{"compound": "the reaction Mo((CH3)3CN)2(N(CH3)2)2* → Mo((CH3)3CN)2(N(CH3)2)* + N(CH3)2* on Mo(111)", "method": "r²SCAN+rVV10//rev-vdW-DF2", "remark": "the same calculation in rev-vdW-DF2 missed its lab check", "ETS − EIS, with the adsorbed reactant as initial state [eV]": 0.23, "apparent activation barrier, referenced to the gas-phase reactant [eV]": -5.35}
{"compound": "the reaction OSiO* → SiO* + O* on Si-terminated CoSi2(111)", "method": "optB88-vdW//rev-vdW-DF2", "remark": "the same calculation in rev-vdW-DF2 missed its lab check", "ETS − EIS, with the adsorbed reactant as initial state [eV]": 1.35}
{"compound": "the reaction CH2CNC* → CHCNC* + H* on Ru(10-15)", "method": "RPBE//rev-vdW-DF2", "ETS − EIS, with the adsorbed reactant as initial state [eV]": 1.02}
{"compound": "surface decomposition of SiCl3I* to SiCl3* + I* on the Si termination of Mo3Si(110)", "method": "rev-vdW-DF2", "remark": "this method missed its lab check; an adsorbed state has a lower form, perhaps behind a barrier; DFT didn't follow the whole path", "ETS − EIS, with the adsorbed reactant as initial state [eV]": 0.09}
{"compound": "surface decomposition of CHC* to C2* + H* on the Al termination of Al3Ti(110)", "method": "optB88-vdW//rev-vdW-DF2", "remark": "the same calculation in rev-vdW-DF2 missed its lab check", "ETS − EIS, with the adsorbed reactant as initial state [eV]": 1.10}
{"compound": "CH2OH(ads) → CH2(ads) + OH(ads) on Cu(111)", "method": "RPBE//rev-vdW-DF2", "ETS − EIS, with the adsorbed reactant as initial state [eV]": 1.08}
{"compound": "surface decomposition of RuHCl3* to RuCl3* + H* on the Al termination of RuAl(100)", "method": "RPBE//rev-vdW-DF2", "ETS − EIS, with the adsorbed reactant as initial state [eV]": 1.32}
{"compound": "CH2CH(CH2)O* → CH2CHCH2* + O* on Ir(111)", "method": "optB88-vdW//rev-vdW-DF2", "remark": "the same calculation in rev-vdW-DF2 missed its lab check", "ETS − EIS, with the adsorbed reactant as initial state [eV]": 1.10}